First-principles data

## β-Si3N4(0001) with 6.0 NH2 and 6.0 NH per nm², etch step (*N)2SiF2 + NH3(g) → (*N)SiF2(NH2) + *NH (NH3 breaking the Si-N back bond; once the site has reacted with 1 HF; the site also has a dative bond to *NH2), 1.50 nm² cell
r2SCAN+rVV10 results
remark: this method missed its lab check on barriers; other bonds change too
reverse activation energy: 1.65 eV

## a regular Si-O bond near the interface of SiO2 on Si0.5Ge0.5(001) strained to Si, 0.6 Å into the Si0.5Ge0.5 from interface 1, total charge 0, reaction: Si-O + H2 → Si-H + H-O
RPBE results
remark: one path at one site in one model; not checked against measurements
reverse activation energy: 0.62 eV